Calculated properties

diamond cubic Si in Fd-3m, Ga on Si's site next to In on Si's site, in its lowest form at each charge
functional: DFT-HSE06
formation energy change ΔE_form at the VBM for defect charge -1 and a -1.5% hydrostatic change in cell volume: 138 meV
formation energy change ΔE_form at the VBM for defect charge -1 and a +1.5% hydrostatic change in cell volume: -137 meV
ΔEf at -2% biaxial strain in the (001) plane, lowest-energy defect orientation, q = -1, EF = E_VBM: 105 meV
ΔEf at +2% biaxial strain in the (001) plane, lowest-energy defect orientation, q = -1, EF = E_VBM: -422 meV
formation energy at -1% strain under [110] uniaxial stress relative to the unstrained crystal, charge state -1, energetically most favourable orientation, Fermi level at the valence band maximum: -54 meV
formation energy at +1% strain under [110] uniaxial stress relative to the unstrained crystal, charge state -1, energetically most favourable orientation, Fermi level at the valence band maximum: -121 meV